MnSe in Fm-3m, No. 225, on the lattice of MnS by PBE+U → net magnetization 2.43 Bohr magnetons per atom
MgTa<sub>2</sub>O<sub>6</sub> in Cmmm, No. 65 by LDA → electron effective mass m* 0.92 mₑ